{"formula": "Sb4S3Te3", "sg": "Cm", "xc": "PBE+D3(BJ)", "lattice parameter a [angstrom]": 19.43, "unit-cell edge length b [angstrom]": 4.081, "cell length c [angstrom]": 7.043, "mass density [g cm⁻³]": 5.793, "average nearest-neighbor distance [angstrom]": 2.778, "conventional unit-cell parameter β [°]": 97.30}